First-principles data

* Zr2AuGa3 (space group No. 166): PET-OMat-S (machine-learned potential) V/N 17.8 Å^3/atom
* RhFeP2 (space group No. 11): PBEsol formation energy -0.76 eV atom⁻¹
* CrRuFe2 (space group No. 123): PBEsol+DMFT largest paramagnetic-state d-shell local moment at long times 0.692 μ_B, max. d-shell μ_inst 2.060 μ_B, quasiparticle mass enhancement 1.764
* GeAs2Te4 (space group No. 166), R-3m order with 40% unlike pairs: r²SCAN+rVV10 calculated band gap 0.22 eV